First-principles data

We ran transition-state theory on HSE06-D3(BJ)//r2SCAN+rVV10 on HfI4 adsorbed on a full inhibitor layer of aniline (bound by aniline + OH* → C6H6N* + H2O; 4.2 per nm²) on a-HfO2 slab with 6.7 surface OH per nm² (1.19 nm² supercell, gas pressure 10 Pa) (remark: not checked against measurements; one patch of a glass that a learned potential made; with estimated vibrations) and found that its log10 of the equilibrium fractional coverage by the intact molecule at 250 °C, ignoring reactions is -6.8.
We ran transition-state theory on optB88-vdW//r2SCAN+rVV10 on bis(2,4-dimethylpentadienyl)ruthenium adsorbed on a full inhibitor layer of acetic acid (bound by AcOH + OH* → C2H3O2* + H2O; 3.4 per nm²), less one molecule per cell, on a-SiO2 slab with 4.1 surface OH per nm² (1.45 nm² supercell, gas pressure 10 Pa) (remark: not checked against measurements; one patch of a glass that a learned potential made; the slab has a lower form; with estimated vibrations) and found that its log10 of the equilibrium fractional coverage by the intact molecule at 250 °C, ignoring reactions is -5.7.
When HfCl4 adsorbed on a full inhibitor layer of 2,2,6,6-tetramethyl-3,5-heptanedione (enol) (bound by Hthd + NH2* → C11H19O2* + NH3; 1.7 per nm²), less one molecule per cell, on amorphous Si3N4 with surface densities of 4.3 NH2 and 4.3 NH per nm² (1.16 nm² supercell, gas pressure 10 Pa) is calculated with transition-state theory on HSE06-D3(BJ)//r2SCAN+rVV10 (remark: not checked against measurements; one patch of a glass that a learned potential made; the reference layer relaxed to a lower form; the slab has a lower form; with estimated vibrations), the log10 of the equilibrium fractional coverage by the intact molecule at 250 °C, ignoring reactions is 0.0.
We ran transition-state theory on r2SCAN+rVV10 on MoO2Cl2 adsorbed on a full inhibitor layer of 1,3-dimethylimidazol-2-ylidene (bound by IMe → C5H7N2* + ½ H2; 2.6 per nm²), less one molecule per cell, on Mo (110), bare (1.54 nm² supercell, gas pressure 10 Pa) (remark: not checked against measurements; its electronic state is in doubt; with estimated vibrations) and found that its log10 of the equilibrium fractional coverage by the intact molecule at 400 °C, ignoring reactions is 0.0.
We ran transition-state theory on HSE06-D3(BJ)//r2SCAN+rVV10 on HfCl4 adsorbed on a full inhibitor layer of bis(dimethylamino)dimethylsilane (bound by SiMe2(NMe2)2 + H* → SiC4H12N* + C2H7N; 3.1 per nm²) on a-Ta2O5 slab with 4.7 surface OH per nm² (1.27 nm² supercell, gas pressure 10 Pa) (remark: not checked against measurements; one patch of a glass that a learned potential made; the slab has a lower form; with estimated vibrations) and found that its log10 of the equilibrium fractional coverage by the intact molecule at 250 °C, ignoring reactions is -8.4.
We ran transition-state theory on optB88-vdW//r2SCAN+rVV10 on MoF6 adsorbed on a full inhibitor layer of trimethoxy(propyl)silane (bound by Si(nPr)(OMe)3 → SiC5H13O2* + CH2O* + ½ H2; 2.0 per nm²) on W (110), bare (1.48 nm² supercell, gas pressure 10 Pa) (remark: not checked against measurements; the adsorbed precursor is ionized, so this holds only at about one per cell; with estimated vibrations) and found that its log10 of the equilibrium fractional coverage by the intact molecule at 400 °C, ignoring reactions is 0.0.
We ran transition-state theory on rev-vdW-DF2//r2SCAN+rVV10 on tricarbonyl(2,3-dimethylbutadiene)ruthenium adsorbed on a full inhibitor layer of acetic acid (bound by AcOH → C2H3O2* + ½ H2; 6.7 per nm²), less one molecule per cell, on Cu (111), bare (1.48 nm² supercell, gas pressure 10 Pa) (remark: not checked against measurements; the inhibitors move aside, over an unknown barrier; with estimated vibrations) and found that its log10 of the equilibrium fractional coverage by the intact molecule at 250 °C, ignoring reactions is -10.6.
We ran transition-state theory on r2SCAN+rVV10 on (cyclopentadienyl)trimethoxohafnium adsorbed on amorphous Al2O3 with 7.2 OH per nm² (1.11 nm² cell, gas at 10 Pa) (remark: not checked against measurements; one patch of a glass that a learned potential made; the slab has a lower form) and found that its log10 of the equilibrium fractional coverage by the intact molecule at 250 °C, ignoring reactions is -0.5.
When (1-ethyl-1,4-cyclohexadiene)(ethylbenzene)ruthenium adsorbed on a full inhibitor layer of bis(dimethylamino)dimethylsilane (bound by SiMe2(NMe2)2 → SiC6H17N2* + ½ H2; 1.9 per nm²), less one molecule per cell, on Ru (0001), bare (1.57 nm² supercell, gas pressure 10 Pa) is calculated with transition-state theory on rev-vdW-DF2//r2SCAN+rVV10 (remark: not checked against measurements; with estimated vibrations), the log10 of the equilibrium fractional coverage by the intact molecule at 250 °C, ignoring reactions is -0.9.
We ran transition-state theory on optB88-vdW//r2SCAN+rVV10 on Si2H6 adsorbed on Si(100)-(2×1), with one H on each dimer atom (1.18 nm² cell, gas at 10 Pa) (remark: not checked against measurements) and found that its log10 of the equilibrium fractional coverage by the intact molecule at 250 °C, ignoring reactions is -7.8.
We ran transition-state theory on r2SCAN+rVV10 on H2O adsorbed on a full inhibitor layer of butanethiol (bound by BuSH + OH* → C4H9S* + H2O; 5.6 per nm²) on Cu2O(100) with bridging OH at an areal density of 5.6/nm², standing in for copper's native oxide (1.43 nm² supercell, gas pressure 10 Pa) (remark: this method missed its lab check on layers' densities and losses) and found that its log10 of the equilibrium fractional coverage by the intact molecule at 250 °C, ignoring reactions is -8.0.
We ran transition-state theory on rev-vdW-DF2//r2SCAN+rVV10 on MoCl5 adsorbed on a full inhibitor layer of hexanethiol (bound by HexSH → C6H13S* + ½ H2; 5.6 per nm²) on bare TiN(100) (1.78 nm² cell, gas at 10 Pa) (remark: not checked against measurements; the adsorbed precursor is ionized, so this holds only at about one per cell; with estimated vibrations) and found that its log10 of the equilibrium fractional coverage by the intact molecule at 400 °C, ignoring reactions is -8.7.